DFT results

When Rh substituting for Ge in LiNbO3-type ZnGeO3 in R3c (1 in 8) is calculated with evGW0@r2SCAN (remark: doubtful), the calculated widest gap near the Fermi level is 1.597 eV. We ran HSE06 on a neutral In interstitial in Au1 In2 Na3 in No. 227 (24 atoms per supercell) and found that its density of states within about 0.4 eV of the Fermi level is 0.278 states/eV per atom. When a slab model of the (101) surface of Ag2 Mg3 Rh1 (thickness t ≈ 9 Å (ordered-cell indices)) is calculated with HSE12s+SOC (remark: doubtful), the density of states within about 0.2 eV of the Fermi level is 0.350 states/eV per atom. When an Ir substitutional on Pt in Ca3 In3 Pt2 in No. 157 (site fraction 1/6) is calculated with mBEEF, the density of states within about 0.4 eV of the Fermi level is 0.522 states/eV per atom. We ran PET-OMat-S (machine-learned potential) on a Zr substitutional on Ba in rhombohedral BaBiO3 (site fraction 1/8) and found that its substitution energy is -2.00 eV. When Hf5CN4 in C2/m is calculated with MACE-MPA-0 (machine-learned potential), the formation energy is -1.70 eV/atom. When Al5 As1 P1 Sb3 in No. 44 is calculated with r2SCAN, the mean electron effective mass is 0.40 m_e. We ran HSE06 on a Hf substitutional on Ti in Co3 Si1 Ti2 in No. 194 (site fraction 1/12) (remark: doubtful: it includes the strain energy of another functional's geometry) and found that its substitution energy is -0.10 eV.